formula  space group  system  theory  ⁶⁹Ga nuclear quadrupole coupling eQV_zz/h [MHz]  spin-up minus spin-down electron count in the atom's Voronoi cell [electrons]
wurtzite GaN  P63mc  Al on Ga's site next to a vacancy of Ga, charge -1, spin 1, about C1 symmetry, nucleus: Ga with 4 N at 1.92 to 1.96 Å, 1.92 Å from the atom with the most spin, the 3rd highest in isotropic coupling's size of 3 such  PBEsol on HSE06 geometries  10.5  -0.001